At the DFT (PBEsol) level, the sodium hafnium molybdenum oxide Na2HfMoO6 in R3 (+1% uniaxial strain along [1-100]) shows a mean atomic volume of 12.0 Å³ per atom.
According to r2SCAN meta-GGA, W3VS8 in P-6m2 has a density of states within about 0.4 eV of the Fermi energy of 0.101 states/eV per atom, a spin polarization around the Fermi energy of -40.11 % and a largest atomic spin magnetic moment of 0.972 Bohr magnetons.
According to DFT (PBE), Mg2HfGeO6 in R3 (+0.75% biaxial strain in the (0001) plane) has a mean atomic volume of 11.0 Å³ per atom.
According to PBE+D3(BJ), In2TeP in Imma (at 4 GPa) has a mean atomic volume of 23.6 Å³ per atom.
According to SevenNet-l3i5 (machine-learned potential), the barium tantalum titanium oxide Ba3TaTi2O9 in P4/mmm has a mean atomic volume of 13.6 Å³ per atom.
According to r2SCAN meta-GGA, GaAl6P7 in Cm has a formation energy from the elements of -0.72 eV per atom.
According to DFT (PBEsol), molybdenum dioxide in Pnnm (on the lattice of MnO2) has a density of states within about 0.2 eV of the Fermi energy of 0.578 states/eV per atom.
At the r2SCAN meta-GGA level, an atomically thin sheet of carbon (-1.6% biaxial strain in its plane) shows a frequency of the lowest Γ-point optical mode (negative values denote imaginary frequencies) of 884.7 1/cm.